DFT results

polycrystalline C54 TiSi2 interconnect line with a 1 nm nonconducting liner, trench twice as deep as wide, 295 K, diffuse walls, grain length three times the conductor's width by PBEsol + a Boltzmann-Landauer line model (remark: not checked against measurements; some of the line model's inputs missed their lab checks) -> resistance per length (12 nm wide trench) 1140 Ω/μm
polycrystalline RuAl line of CsCl type with a 1 nm non-conducting liner, trench twice as deep as wide, 295 K, diffuse walls, grain length a third of the conductor's width by LAK + a Boltzmann-Landauer line model (remark: not checked against measurements; some of the line model's inputs missed their lab checks; the grain boundaries' resistance may not be converged; a grain boundary is taken without spin, though a magnetic state lies lower; another form of a grain boundary would change it) -> resistance per length (12 nm wide trench) 2600 Ω/μm
a polycrystalline hcp Ru interconnect line with a 1 nm nonconducting liner, trench twice as deep as wide, 295 K, diffuse walls, grains as long as the conductor is wide by LAK + a Boltzmann-Landauer line model (remark: not checked against measurements; some of the line model's inputs missed their lab checks; the functionals differ widely on the bulk resistivity; the grain boundaries' resistance may not be converged) -> resistance per length (8 nm wide trench) 2920 Ω/μm, resistance per length (10 nm wide trench) 1440 Ω/μm, resistance per length (15 nm wide trench) 441 Ω/μm, resistance per length (20 nm wide trench) 204 Ω/μm, resistance per length (50 nm wide trench) 22.1 Ω/μm, resistance per length (12 nm wide trench) 832 Ω/μm
polycrystalline C11b MoSi2 interconnect line with no liner, aspect ratio of 2, T = 295 K, totally diffuse walls, grain length matching line width by LAK + a Boltzmann-Landauer line model (remark: not checked against measurements; some of the line model's inputs missed their lab checks; the grain boundaries' resistance may depend on the cell; the grain boundaries' resistance may not be converged) -> resistance per length (8 nm wide trench) 44400 Ω/μm, resistance per length (10 nm wide trench) 22900 Ω/μm, resistance per length (15 nm wide trench) 6920 Ω/μm, resistance per length (20 nm wide trench) 2970 Ω/μm, resistance per length (50 nm wide trench) 210 Ω/μm